optB88-vdW predicts that the (110) surface of Ag7Cu3 [P4/mmm] (8.1 Å film) has a calculated band gap E_g of 0.00 eV. r2SCAN predicts that the (100) surface of U2Ir2Sn [P4/mbm] (11.4 Å film) has a calculated band gap E_g of 0.00 eV. HISS predicts that a (010)-oriented In2Al3As5 surface [Cm] (slab thickness = 8.3 Å) has a calculated band gap E_g of 2.10 eV. HSE06 gives CdZn4SeTe4 [R3m] a calculated band gap E_g of 1.25 eV. HSE06 predicts that RbNaCuP [P21/m] has a calculated band gap E_g of 1.59 eV. PBEsol predicts that a (001)-oriented Cs3H2F surface [Immm] (slab thickness = 13.0 Å) has a calculated band gap E_g of 2.18 eV. HSE06 predicts that Ca2ZrO4 [Pbam] has a calculated band gap E_g of 5.51 eV. HISS+SOC predicts that the (11-20) surface of BaPdP [P63/mmc] (8.3 Å film) (remark: doubtful) has a calculated band gap E_g of 0.23 eV. vdW-DF-cx predicts that the (10-10) surface of LaRuIn [P-62m] (6.4 Å film) has a calculated band gap E_g of 0.00 eV. N12-SX predicts that a (110)-oriented HgZnSe2 surface [I-42d] (slab thickness = 4.2 Å) has a calculated band gap E_g of 2.53 eV. HSE06 gives TaNbW4Mo10 [P4/mmm] a calculated band gap E_g of 0.00 eV. PBEsol predicts that a (110)-oriented Zr2Ta2Rh surface [I4/mmm] (slab thickness = 4.7 Å) has a calculated band gap E_g of 0.00 eV. HSE06 predicts that a sheet of VMn3Te8 [R-3m] (1 layer) has a calculated band gap E_g of 0.00 eV. PBEsol gives HoCoGe2 [Cmcm] a calculated band gap E_g of 0.00 eV. HSE06 predicts that K4Na2PSb [Amm2] has a calculated band gap E_g of 0.87 eV. WC predicts that a (100)-oriented Ba2GaAsP surface [Pmmn] (slab thickness = 6.4 Å) has a calculated band gap E_g of 0.00 eV. LDA gives a (110)-oriented La2AlSi surface [P2_1/m] (slab thickness = 10.0 Å) a calculated band gap E_g of 0.00 eV. r2SCAN+D4 gives Mg2Al2Se3Te2 [P-3m1] a calculated band gap E_g of 2.26 eV. HISS predicts that the (11-20) surface of hexagonal perovskite RbCoCl3 [P63/mmc] (6.9 Å film) (remark: doubtful: the cell's symmetry or starting geometry may have kept it from a lower structure) has a calculated band gap E_g of 5.21 eV. HSE06 gives the (11-20) surface of Sb4Te3 [R-3m] (4.3 Å film) a calculated band gap E_g of 0.00 eV. HSE06 predicts that a (110) film of MoNi2Zn (about 7 Å thick, with W for the outermost Mo) has a calculated band gap E_g of 0.00 eV. PBEsol predicts that Ba4Ag2N [P2_1/m] has a calculated band gap E_g of 0.00 eV. optB88-vdW gives a (100) slab of La2ScGe2 (around 8 Å in thickness, indices relative to the ordered structure's axes, outermost La exchanged for Lu) a calculated band gap E_g of 0.00 eV. HSE06 predicts that a (010)-oriented Nb2TiVO8 surface [Imm2] (slab thickness = 10.0 Å) (remark: doubtful: a label or description may not fit the structure that was computed) has a calculated band gap E_g of 0.00 eV. GW (G0W0 from PBEsol) gives MgCd2SSe2 [Imm2] a calculated band gap E_g of 2.13 eV. HSE06 gives a (10-10) slab of Mg3Y3Ir2Au (around 13 Å in thickness, indices relative to the ordered structure's axes, outermost Y exchanged for Sc) a calculated band gap E_g of 0.00 eV. BLYP predicts that a (101)-oriented RhAuIn4 surface [P4/mmm] (slab thickness = 7.4 Å) has a calculated band gap E_g of 0.00 eV. vdW-DF3-opt2 predicts that a (010) film of Sc3In2Se6 (about 12 Å thick (on the ordered crystal's own axes), with Bi for the outermost In) has a calculated band gap E_g of 0.00 eV. r2SCAN predicts that a (110) slab of FeCo5Al4 (thickness ~8 Å, Sn replacing the outermost Al atoms) has a calculated band gap E_g of 0.00 eV. HSE06 gives CaCuSn [P-62m] a calculated band gap E_g of 0.00 eV. PBEsol gives CrFe2Pd8 [C2/m] (remark: not the ground state) a calculated band gap E_g of 0.00 eV. PBEsol gives AgBiF4 [P4/mmm] a calculated band gap E_g of 1.83 eV.